Within r2SCAN meta-GGA, Fe2CoPd9 (P4/mmm, no. 123) is found to have a shear elastic modulus of 66.6 GPa, a Young's modulus E of 178 GPa, a Poisson ratio (ν) of 0.34, a volumetric mass density of 10.9 g/cc, a modulus of hydrostatic compression of 184 GPa and a universal anisotropy index (5G_V/GR + KV/KR − 6) of 0.87.